## atomic chlorine adsorbed on the clean (111) facet of Pd, surface coverage 0.95 /nm²
vdW-DF2 results
minimum Cl-Pd distance between adsorbate Cl and surface Pd: 2.54 Å